DFT results

Within r2SCAN+rVV10, BaF2(110) (Fm-3m)/GeS(100) (Pnma), coincidence cell 2 is found to have an ideal work of separation (W_sep) of 0.401 J m⁻², a minimum interfacial distance of 2.82 Å and a dipole-induced potential shift at the interface of -0.762 eV.
Within r2SCAN+rVV10 with HSE06 band edges, CdS(110) (F-43m) on PbS(100) (Fm-3m), coincidence cell 3 is found to have a valence band offset Ev(film) − Ev(substrate) of -1.05 eV and a conduction band offset Ec(film) − Ec(substrate) of 0.617 eV.
Within a dielectric-dependent hybrid + SOC, the NaNbO3/AgNbO3 heterojunction, strained to SrTiO3 (001) is found to have a valence band offset Ev(first layer) − Ev(second layer) of -1.01 eV, a calculated band gap Eg of the first layer of 3.48 eV and a calculated band gap Eg of the second layer of 2.18 eV.
Th(111) (Fm-3m)/HfTe5(010) (Cmcm) was studied in r2SCAN+rVV10, where its ideal work of separation (W_sep) equals 1.23 J m⁻², its minimum interfacial distance equals 2.99 Å and its work function of the film minus that of the substrate equals -0.889 eV.
Li2S(110) (Fm-3m) on ZnSiAs2(110) (I-42d) was studied in r2SCAN+rVV10 with HSE06 band edges, where its valence band offset Ev(film) − Ev(substrate) equals -2.48 eV and its conduction band offset Ec(film) − Ec(substrate) equals 0.153 eV.
ZrB2(10-11) (P6/mmm)/AlSb(110) (F-43m) was studied in r2SCAN+rVV10 (remark: this method failed a lab check: work of separation), where its ideal work of separation (W_sep) equals 1.73 J m⁻².
Within r2SCAN+rVV10, MgO(100) (Fm-3m)/TiCoSb(110) (F-43m), coincidence cell 2 is found to have an ideal work of separation (W_sep) of 0.796 J m⁻², a minimum interfacial distance of 2.09 Å and a dipole-induced potential shift at the interface of -1.77 eV.
Pm-3m KTaO3(100) on P4mm PbTiO3(100) was studied in r2SCAN+rVV10 with HSE06 band edges, where its valence band offset Ev(film) − Ev(substrate) equals -1.92 eV and its conduction band offset Ec(film) − Ec(substrate) equals -1.35 eV.